Calculated properties

hydroxyl-terminated α-Al2O3(0001) (15.3 μ-OH/nm²), band of the Al-O stretch of OH bonded to two Al and Hf (the higher in wavenumber of 2 such; one mode per cell) at the reacting site after the step O-H* + O-HfCl3* → (O)2HfCl2* + HCl (earlier: HfCl4 binds at O-H and loses Cl as HCl), cell area 1.4 nm²
functional: r2SCAN+rVV10
remark: the product may have lower forms; less sure, as it couples to atoms that were held
proportion of the band due to the named motion: 55 %

OH-terminated α-cristobalite SiO2(101) with 4.9 single Si-OH groups per nm², band of the bend of OH bonded to Si (the higher in wavenumber of 2 such; one mode per cell) at the reacting site before the step In-O-H* + HfCl4 → In-O-HfCl3* + HCl (earlier: InMe3 binds at O-H and loses Me as CH4, then H2O replaces the grafted group's Me with OH, releasing CH4 (twice)), cell area 1.6 nm²
functional: r2SCAN+rVV10
proportion of the band due to the named motion: 72 %

amorphous InGaZnO4 with 6.9 OH per nm², band of the rock of CH3 bonded to C (mixed with the twist of CH2 bonded to C and Zn; the higher in wavenumber of 2 such; one mode per cell) at the reacting site after the step O-H* + ZnEt2 → O-ZnEt* + C2H6, 1.2 nm² cell
functional: r2SCAN+rVV10
remark: one small patch, and a learned potential made the glass; noisy force constants; the product may have lower forms
proportion of the band due to the named motion: 44 %

β-Si3N4(0001) with 6.0 NH2 and 6.0 NH per nm², band of the rock of CH3 bonded to C (mixed with the rock of CH3 bonded to N; the higher in wavenumber of 2 such; 2 modes per cell) at the reacting site before the step N-Hf(NH2)(NEtMe)2* + NH3 → N-Hf(NH2)2(NEtMe)* + HNEtMe (earlier: Hf(NEtMe)4 binds at N-H and loses NEtMe as HNEtMe, then NH3 replaces the grafted group's NEtMe with NH2, releasing HNEtMe), 1.5 nm² cell
functional: r2SCAN+rVV10
proportion of the band due to the named motion: 40 %

hydroxylated monoclinic HfO2(001), with 7.6 bridging OH per nm², band of the antisymmetric Hf-O stretch of O bonded to two Hf and Mo (mixed with the Hf-O stretch of O bonded to two Hf and Mo; antisymmetric Mo-O stretch of O bonded to two Hf and Mo; the lower in wavenumber of 2 such; one mode per cell) at the reacting site after the step O-H* + O-MoO2Cl* → (O)2MoO2* + HCl (earlier: MoO2Cl2 binds at O-H and loses Cl as HCl), 1.1 nm² cell
functional: r2SCAN+rVV10
remark: the product may have lower forms; less sure, as it couples to atoms that were held
proportion of the band due to the named motion: 35 %

dimerized Si(100)-(2×1) slab with one Si–NH2 and one Si–H bond per dimer (all Si–NH2 on the same side of the row), band of the rock of NH2 bonded to Si (3 modes per cell) at the reacting site after the step N-H* + MoO2Cl2 → N-MoO2Cl* + HCl, cell area 1.2 nm²
functional: r2SCAN+rVV10
remark: the product may have lower forms
proportion of the band due to the named motion: 74 %

bare Mo(110), band of the antisymmetric stretch of H bonded to Mo and Si (mixed with the symmetric stretch of H bonded to Mo and Si; 2 modes per cell) at the reacting site after the step SiH3(NiPr2) → SiH3* + NiPr2*, 1.1 nm² cell
functional: r2SCAN+rVV10
remark: the product may have lower forms
proportion of the band due to the named motion: 59 %

Ru(0001) with 0.25 ML of O in hcp hollows, (2×2), band of the skeletal bend at N bonded to two C and two Ru (mixed with the Hf-N stretch of N bonded to two C and Hf; motion of the slab's own bonds; the lower in wavenumber of 2 such; one mode per cell) at the reacting site after the step Hf(NMe2)4 → Hf(NMe2)3* + NMe2*, cell area 1.0 nm²
functional: r2SCAN+rVV10
remark: the product may have lower forms
proportion of the band due to the named motion: 20 %